The coherent twin boundary on (111) in SiC (F-43m) (a rotation twin) was studied in HSE06 on r2SCAN geometries, where its electron potential-energy step across the fault, towards the cation face equals 0.130 eV. Within PBE0-D4//rev-vdW-DF2, solid Ti(C11H21Si2)(C5H4SiMe3)Cl2 (C11H21Si2 has SMILES C[Si](C)(C)c1cc[c-]([Si](C)(C)C)c1, C5H4SiMe3 has SMILES C[Si](C)(C)c1cc[cH-]c1) (P21/c molecular crystal with 4 formula units in the primitive unit cell) (remark: the same calculation in rev-vdW-DF2 missed its lab check on differences between like compounds) is found to have an E_sub (no ZPE or thermal corrections) of 135.3 kJ mol⁻¹, a molar enthalpy of sublimation at T = 298 K, taken as the electronic sublimation energy minus 2RT of 130.3 kJ mol⁻¹ and a D4 dispersion contribution to the static sublimation energy of 143.0 kJ mol⁻¹. SiBrCl3* → SiBrCl2* + Cl* on the Si-terminated NbSi2(10-12) surface was studied in harmonic transition-state theory on r2SCAN+rVV10//rev-vdW-DF2 (remark: the same calculation in rev-vdW-DF2 missed its lab check on barriers), where its log₁₀ of the forward rate constant kf (s⁻¹) at 200 °C equals 7.2, its log₁₀ of the forward rate constant kf (s⁻¹) at 300 °C equals 8.1, its log₁₀ of the forward rate constant kf (s⁻¹) at 400 °C equals 8.7, its log10(k_rev/s⁻¹) at 300 °C, per site at unit coverages equals -2.8 and its log10 of the fraction of gas-phase collisions with the surface that lead to reaction at 300 °C equals -5.0. An O atom (bonded to 2 In and 1 Ga; 3.00 Å from the defect) at interstitial H (charge -1; as H on metal; nearest metals Zn at 1.6 Å, Zn at 2.6 Å, Ga at 2.7 Å, Zn at 3.1 Å and In at 3.1 Å) in a-InGaZnO4 (low density, 5.24 g/cc) was studied in HSE06 on r2SCAN geometries (remark: such values missed their lab check; a learned potential made the glass; usually not the lowest form at this charge), where its ¹⁷O quadrupolar coupling constant C_Q equals 5.78 MHz. Within DD-PBE0, an interstitially incorporated O2 molecule in amorphous indium-gallium oxide (In:Ga molar ratio of 1:5) (void-adjacent site whose q = 0 configuration is triplet O2 with neither O metal-bound) (remark: a learned potential made the glass; not checked against measurements, and a related check on crystals missed; one site in one model; includes a lasting rearrangement of the glass) is found to have a trap depth Ec − Et (0/2-) of 1.24 eV, a trap depth Ec − Et (0/-) of 1.44 eV and a trap depth Ec − Et (-/2-) of 1.05 eV. Within RPBE//r2SCAN+rVV10, the reaction IrCl2(PMe3)* → IrCl2(PMe3)(g) at the added Ir atom (originally bonded to 3 Ir) on Ir(111) surface with an adatom (periodic surface cell, 1.59 nm² in area) (remark: not checked against measurements; a state may be metastable) is found to have an energy cost of releasing the etch product from the surface into the gas phase of 1.91 eV. Within r2SCAN-D4/SMD//B3LYP-D4 with 12 explicit outer waters, the acid dissociation [BiF2(H2O)5]⁺ ⇌ [BiF2(OH)(H2O)2] + 2 H2O + H⁺ in water (remark: the same calculation in ωB97M-V/SMD missed its lab check; the method's mean absolute error on like measurements is 2.6 log units) is found to have a pKa (25 °C) of 1.5. Within rev-vdW-DF2 on r2SCAN+rVV10 geometries, isolated Ni atom on free-standing monolayer h-BN with a 55-77 Stone-Wales defect (remark: not checked against measurements; the atom heals the defect) is found to have an energy barrier for penetration through the sheet from above, measured from the landing site of 1.02 eV and a permeation barrier through the sheet from the lower side, relative to the adsorption site where the atom lands of 1.40 eV. the aqueous oxidation of the Si-Si bond of SiF3-Si(SiH3)3 (a cluster model of silicon) by peracetic acid (3 further explicit waters, etchant at 1 mol/L, multistep oxidation) was studied in ωB97M-V/SMD//B3LYP-D4 (remark: this method missed its lab check), where its activation free energy at 25 °C (largest rise from the reactants or any earlier minimum) equals 47.3 kJ mol⁻¹, its lg(k/s⁻¹) per bond from Eyring theory at 25 °C and c(etchant) = 1 mol/L equals 4.5 and its log10 of the bimolecular Eyring rate constant per bond (L mol⁻¹ s⁻¹, 25 °C, dilute limit) equals 4.5. Within HSE06-D3(BJ)//r2SCAN+rVV10, the reaction H* + H* → H2(g) (recombinative desorption) at neighbouring atoms of two dimers in one row (Si-H and Ge-H) on H-terminated Si0.5Ge0.5(001)-(2×1), pseudomorphically strained to Si (−2.0%) (slab model with a 2.36 nm² lateral cell) (remark: not checked against measurements; one random arrangement of the alloy) is found to have a reaction energy to the separated products of 2.11 eV, a surface reaction energy excluding product desorption of 2.02 eV and a product desorption energy of 0.09 eV. CH3CH2C(C)O(a) → CH3CHC(C)O(a) + H(a) on the Ru(10-15) facet was studied in rev-vdW-DF2 (remark: not checked against measurements), where its reaction energy at infinite separation of the adsorbed species equals -0.37 eV. Within transition-state theory on HSE06-D3(BJ)//r2SCAN+rVV10, the reaction Ru(tmm)(CO)3 → Ru(tmm)(CO)2* + CO (Ru(tmm)(CO)3 = tricarbonyl(trimethylenemethane)ruthenium) at a full inhibitor layer of trimethoxy(propyl)silane (bound by Si(nPr)(OMe)3 + H* → SiC5H13O2* + CH4O; 2.5 per nm²), less one molecule per cell, on amorphous HfO2 with 6.7 OH/nm² (at a gas pressure of 10 Pa, in a 1.19 nm² simulation cell) (remark: not checked against measurements; one patch of a glass that a learned potential made; with estimated vibrations) is found to have a log10 of the net rate per site in s⁻¹ at 150 °C, ignoring competing reactions of -16.5, a log10 of the net rate per site in s⁻¹ at 250 °C, ignoring competing reactions of -13.4 and a log10 of the net rate per site in s⁻¹ at 350 °C, ignoring competing reactions of -11.3. substitutional Zr at a top-layer Si site of the Si-terminated NiSi2(111) surface was studied in rev-vdW-DF2, where its Zr height above the topmost atoms of the clean surface equals 0.44 Å, its off-centre displacement of the zirconium atom equals 0.44 Å, its shortest Zr–Ni distance equals 2.52 Å, its shortest Zr–Si distance equals 2.88 Å, its Zr Bader charge equals 1.30 e and its largest shift in a host atom's position equals 0.06 Å. HfCl4 adsorbed on a full inhibitor layer of butylphosphonic acid (bound by BuPO3H2 → PC4H10O3* + ½ H2; 5.6 per nm²), less one molecule per cell, on TiN(100) (clean surface) (1.78 nm² of surface per supercell) was studied in r2SCAN+rVV10, where its shortest distance from the molecule's Hf to an inhibitor's H equals 2.99 Å, its vertical position of the precursor's Hf atom relative to the topmost non-hydrogen atom of the unperturbed layer, positive above equals 1.3 Å and its Q_Bader(adsorbate) equals 0.01 e. Within PBE0-D3(BJ)/SMD//B3LYP-D4, H3O⁺-assisted cleavage of the Si–O bond by HF in water for the Si(OH)2F-OSiH3 cluster model of SiO2 (3 additional explicit water molecules, 1 M preassociated etchant, associative pathway) (remark: this method missed its lab check; the change with temperature is unreliable) is found to have a log10 k (Eyring, per bond, k in s⁻¹, 80 °C, 1 M preassociated etchant) of 2.6. Within LAK ΔSCF on r2SCAN geometries, an O atom (neighbours Zn at 1.86 Å (which has 3 O), In at 2.15 Å (6 O), In at 2.17 Å (6 O), In at 2.31 Å (5 O); 2.54 Å from the defect) at an O vacancy (charge 0; the missing O was bonded to 2 In, 1 Ga and 1 Zn; nearest metals Ga at 1.7 Å, In at 2.1 Å, In at 2.4 Å, Zn at 2.7 Å and Zn at 2.9 Å) in a-InGaZnO (In:Ga:Zn = 2:1:3) (remark: not checked against measurements; a learned potential made the glass; it may ionize in a larger cell) is found to have a core-electron binding energy shift ΔCEBE of O 1s from the O mean in the defect-free film of 0.26 eV.